Calculated properties

Crystal, Space group, Case, Method, Remark, Net magnetic moment [μB per atom]
Co2O6PdRh, #146, -, PBEsol, -, 0.1
NiPt5 (10-10) surface, #189, 8.1 Å film, PBEsol, -, 0.4
CoCuPt2 (10-10) surface, #166, 7.8 Å film, r²SCAN, -, 0.7
MnPbTeO6, P312, "(11-20) surface, 10.2 Å film", HSE06, not the ground state, 0.3
ErSiTi, #129, -, HSEsol, -, 1.4
NpBr3 (neptunium(III) bromide), #176, -, PBEsol, -, 1.0
I6Na2U, #148, "ultrathin sheet, 1 layer", rVV10, -, 0.2
Co5IrSc6 (010) surface, #65, 13.1 Å film, BEEF-vdW, -, 0.2
Cu3Ni2Pt (0001) surface, #166, 6.3 Å film, PBEsol, doubtful, 0.2
Cr6Ta7, -, "(10-11) slab, about 8 Å thick, with Fe for the outermost Cr", WC, -, 0.2
BaCoO8Te2, #12, -, PBEsol, -, 0.3
Ga2Mn2Si, #164, -, r2SCAN+rVV10, -, 1.0
Co5Pd (110) surface, #123, 3.6 Å film, PBEsol, -, 1.6
Pd2Ti3 (110) surface, #123, 6.0 Å film, r2SCAN+rVV10, -, 0.5
Al2TiV (110) surface, #123, 5.8 Å film, r²SCAN, doubtful, 0.3
Br3FeTl, #62, -, HISS, -, 0.8